| Compound | Case | Functional | Remark | Step formation energy per period (chemical potentials midway between the pure elements' limits) [meV] | Step formation energy per length (chemical potentials midway between the pure elements' limits) [meV/Å] | Step formation energy per period (Co-rich, at pure Co's chemical potential) [meV] | Step formation energy per period (Si-rich, at pure Si's chemical potential) [meV] |
|---|---|---|---|---|---|---|---|
| CoSi2 | B step (close-packed, with a triangular microfacet) on the (111) surface, fluorite structure, unreconstructed, terrace ending in a whole Si-Co-Si layer, one layer high, from the vicinal (110) surface with terraces 4.3 Å wide, second lowest-energy edge termination in PBEsol at midway chemical potentials, whose least coordinated atom is Si with 3 neighbours, with 1 more Si atom per period than the crystal and its terraces would have | LDA on rescaled PBEsol geometries | the same calculation in r2SCAN+rVV10 missed its lab check | 1523 | 407.3 | 1984 | 1061 |